Computed values

Crystal & Symmetry & Case & Functional & Remark & Result \\
\hline
hafnium(IV) carbide & Fm-3m, #225 & Al solute, rich limits set by the pure elements or spontaneous vacancies, ignoring other compounds & RPBE on r²SCAN geometries & the same calculation in r2SCAN missed its lab check; this route is in doubt & equilibrium activation energy of diffusion by Hf vacancies, from its most stable site (Hf-rich) 10.89 eV; equilibrium activation energy of diffusion by Hf vacancies, from its most stable site (C-rich) 9.77 eV \\
α-quartz SiO2 & P3221 & Hf on Si's site next to Hf on Si's site, in its lowest form at each charge & HSE & the supercell may bias an open shell's anisotropy; not checked against measurements & slope of the formation energy with tensile biaxial strain in the (001) plane (charge -1, Fermi level at the valence band top) -186 meV/%; slope of the formation energy with tensile strain under uniaxial stress along [100] (charge -1, Fermi level at the valence band top, minimum over orientations) -130 meV/%; slope of the formation energy with tensile strain under uniaxial stress along [100] (charge -1, Fermi level at the valence band top, maximum over orientations) -62 meV/% \\
Ir(111) (clean surface) & - & ordered monolayer of the phosphonic acid C8H19O3P (R-PO(OH)2 → RPO3* + H2, R = octyl), 3.93 molecules per nm², 1 per cell & rev-vdW-DF2 & this kind of calculation missed its lab check; such changes were mostly too negative & change in work function on coating -1.72 eV \\
reaction Rh(CH2CHCHCH2)(Cp)* + O* → Rh(Cp)* + CH2CHCHCH2O* on Rh(211) precovered with 7.9 O per nm² & - & 1.78 nm² cell & rev-vdW-DF2 & the layer rearranges into a higher form than its reference, and a lower one may exist & Rh-C distance in the transition state (breaking bond) 3.19 Å; C-O distance in the transition state (forming bond) 2.15 Å; magnitude of the transition state's imaginary frequency (rigid slab) 282 cm-1; net Bader charge on the adsorbate in the transition state -0.13 e; zero-point correction to the forward barrier -0.02 eV \\
the gas-phase ligand exchange RuHCl(CO)3 + SiH4 → RuH2(CO)3 + SiH3Cl & - & - & transition-state theory with Eckart tunneling on CCSD(T)//ωB97X-D3(BJ) & not checked against measurements; overstated, as the saddle lies below the reactants; its basis overbinds saddles with such heavy atoms, so the barrier is probably too low & log10 of the rate constant in cm³ molecule⁻¹ s⁻¹ (100 °C, high-pressure limit) -15.5; log10 of the rate constant in cm³ molecule⁻¹ s⁻¹ (200 °C, high-pressure limit) -15.1; log10 of the rate constant in cm³ molecule⁻¹ s⁻¹ (300 °C, high-pressure limit) -14.9; log10 of the rate constant in cm³ molecule⁻¹ s⁻¹ (400 °C, high-pressure limit) -14.7 \\
hydrogen-terminated silicon (110) surface (one H per topmost atom) after replacing 4.8 hydrogen atoms per square nanometer with fluorine & - & recoil ejection of F from the surface, kick along the outward normal to the F atom, which has 1 F-Si bond to the surface and lies 0.01 Å below the highest atom, 1.25 nm² cell at 0 K, one trajectory after a recoil of 7.096 eV & r²SCAN molecular dynamics & - & greatest force pulling the F back 3.64 eV/Å; rise of the F at the greatest force 0.62 Å; angle of its flight from the normal (as the F comes clear) 29 degrees; kinetic energy of its lateral motion (as the F comes clear) 0.23 eV; kinetic energy of the slab (as the F comes clear) 0.33 eV; largest displacement in the slab (as the F comes clear) 0.55 Å \\
ZrS2 & P-3m1 & 1T polytype, in tension along [0001], other stresses relaxed & r²SCAN+rVV10 & - & strain energy (at 12.5% tensile strain) 19.9 meV/atom; strain energy (at 15% tensile strain) 24.9 meV/atom \\
displacement of 2 H₂O from [VO(H₂O)₅]²⁺(aq) by C₂H₆O₇P₂²⁻(aq) to form [VO(C₂H₆O₇P₂)(H₂O)₃](aq) & - & ligand, in any protonation state: 1-hydroxyethane-1,1-diphosphonate & ωB97M-V/SMD//B3LYP-D4 with 12 explicit outer waters & this method missed its lab check; the method's mean absolute error on like measurements is 2.5 log units; a structure keeps a stray imaginary mode & log10 of the binding constant at 25 °C 8.4; standard Gibbs energy of reaction at 25 °C -47.7 kJ/mol \\
titanium monosilicide & Pnma, #62 & Znᵢ diffusion, axes b < c < a & r²SCAN & - & Bader charge of Zn (at the transition state) -0.66 e; magnetic moment of Zn (at the transition state) 0 μB; relaxation volume (at the transition state) 21.6 Å³; shortest Zn-Ti distance (at the transition state) 2.20 Å; shortest Zn-Si distance (at the transition state) 2.22 Å \\
amorphous oxide of In and Zn in the atomic ratio 5:1 & - & In atom (bonded to 6 O at 2.11 to 2.19 Å), defect-free, quenched sample 5 & LAK on r²SCAN geometries & such values missed their lab check, which had only other elements; a learned potential made the glass & quadrupole coupling C_Q of ¹¹⁵In 97 MHz \\
amorphous phase of In-Ga-Zn-O with 2:1:2 cation stoichiometry & - & O atom (bonded to 2 In and 2 Zn at 1.93 to 2.25 Å), defect-free, quenched sample 6 & r²SCAN with semicore states & such values missed their lab check; a learned potential made the glass & quadrupole coupling C_Q of ¹⁷O 2.06 MHz \\
amorphous phase of In-Ga-Zn-O with 3:2:1 cation stoichiometry & - & O atom (bonded to 1 In and 2 Ga; 2.71 Å from the defect) at an O vacancy holding one H (charge +1; as H on metal; the missing O was bonded to 1 In and 2 Ga; nearest metals Ga at 1.7 Å, Ga at 2.1 Å, In at 2.5 Å, Ga at 3.0 Å and Zn at 3.6 Å) & LAK on r²SCAN geometries & such values missed their lab check; a learned potential made the glass; the sign means little, as η is near 1 & quadrupole coupling C_Q of ¹⁷O -4.13 MHz \\
(001)-oriented anatase TiO₂/SnO₂ superlattice & - & 1 and 1 cation planes in turn, stress-free, space group I-4m2, the ideal anatase cell's axes a ≤ b & r²SCAN+rVV10 & this method missed its lab check & soft-mode share of the ionic permittivity along a 0.72; soft-mode share of the ionic permittivity along b 0.72 \\
F in place of one Ru atom 0.3 Å below the Ru(10-11) surface & - & F relaxes off the site & BEEF-vdW on rescaled rev-vdW-DF2 geometries & the same calculation in rev-vdW-DF2 missed its lab check on pure metals & substitution energy (F taken from gaseous HF minus ½ H2, Ru returned to solid Ru) 0.44 eV; segregation energy (from the like site 4.4 Å deep, negative if this site is favored) -3.94 eV \\
tetragonal Hf₀.₅Zr₀.₅O₂ in P42/nmc with Sr at 3.12% of the cation sites, compensating O vacancies at 1.56% and non-compensating O vacancies at 1.56% of the O sites & - & stress-free, one quasi-random Zr16Hf15SrO62 cell & GGA-PBEsol & not checked against measurements; the tetragonal cell is distorted, and is tetragonal only on average & calculated band gap (counting any defect levels) 1.24 eV \\
(001)-(2×1) surface of Ge, clean away from the reaction site & - & reaction Ga(C2H5)2* → GaC2H5* + H* + C2H4(g) (β-hydride elimination; the group's β H atom goes to a surface Ge atom that is three or more bonds from its site) at the two atoms of one dimer (Ge-Ga(C2H5)2 and Ge-H), 2.56 nm² cell & r²SCAN+rVV10 & not checked against measurements; the surface rearranged as it relaxed & reaction energy (to the separated products) 0.60 eV; reaction energy (to the adsorbed products, before desorption) 0.17 eV; desorption energy of the gaseous product 0.44 eV \\
interfacial N dangling bond backed by three Ga, with F added, in SiO₂ on the polar faces of Al₀.₂₅Ga₀.₇₅N & - & 1.1 Å into the Al0.25Ga0.75N from interface 2, the N face, (000-1), of Al0.25Ga0.75N against SiO2 & HSE & one site in one model; the passivant doesn't stay bonded at the defect; the defect moves or rebonds away from this site & net spin moment (charge state -2) 0.00 μB; length of the F atom's shortest bond, to Si (charge state -2) 1.773 Å; intrinsic atomic orbital (IAO) charge of the F atom (charge state -2) -0.52 e \\
AlEt3 adsorbed on bare GaN(10-10) & - & coverage 1.01 per nm², intact & r²SCAN+rVV10 & not checked against measurements; counts from the monomer, though the vapour can be largely dimers; at best metastable, as a reacted form is lower in r2SCAN+rVV10 & adsorption energy (negative if bound) -2.90 eV \\
product complex of the gas-phase protolysis TaCp(CO)4 + CH3OH → Ta(CH3O)(CO)4 + CpH & - & singlet & r²SCAN-D4//ωB97X-D3(BJ) & not checked against measurements & enthalpy at 298 K relative to the separated reactants 65.6 kJ/mol \\
rutile germanium(IV) oxide & P4₂/mnm, #136 & point defect Tc_Ge, net spin 3 μB at charge 0 and 2 μB at charge -1 & HSE & such values missed their lab check & relaxation energy (charge 0, from the geometry of charge -1) 0.69 eV; Huang Rhys factor (charge 0, from the geometry of charge -1) 8.9; effective phonon energy (charge 0, along the 0/-1 configuration coordinate) 69 meV; relaxation energy (charge -1, from the geometry of charge 0) 0.67 eV; Huang Rhys factor (charge -1, from the geometry of charge 0) 8.7; effective phonon energy (charge -1, along the 0/-1 configuration coordinate) 68 meV \\
wurtzite AlN & P63mc & Ga on Al's site next to S on N's site, charge -1, atom: Ga with 3 N at 2.06 to 2.08 Å, 1 S at 2.44 Å and 2 Al at 2.44 to 2.45 Å, part of the defect & r²SCAN & - & Bader charge of Ga (ground state) 0.45 e \\
adsorbate-free Mo (110) facet & - & Cl atom (bonded to W, and to Mo of the surface; one of 2 alike) of intact adsorbed WCl5, coverage 0.89 per nm² & RPBE ΔSCF on r²SCAN+rVV10 geometries & its lab check passed, but had no case like this; at best metastable, as a reacted form is lower & core-level Cl 2p3/2 binding energy (from the Fermi level, calibrated to one measured line) 198.83 eV \\
TaB2 & P6/mmm & Ti migration by the interstitial mechanism & r²SCAN & - & Bader charge of Ti (at the transition state) 0.78 e; magnetic moment of Ti (at the transition state) 0 μB; relaxation volume (at the transition state) 23.9 Å³; shortest Ti-B distance (at the transition state) 1.97 Å; shortest Ti-Ta distance (at the transition state) 2.08 Å \\
neutral complex [Mn(C₅H₇O₂)(OH)(H₂O)₂] in water & - & distorted trigonal bipyramidal, sextet, ligand bound by 2 carbonyl O; ligand, in any protonation state: acetylacetonate & B3LYP-D4/C-PCM with no outer waters & - & shortest bond length from Mn to the ligand's carbonyl O 2.098 Å; longest bond length from Mn to the ligand's carbonyl O 2.127 Å; bond length from Mn to hydroxide 2.001 Å; shortest bond length from Mn to water 2.231 Å; longest bond length from Mn to water 2.293 Å \\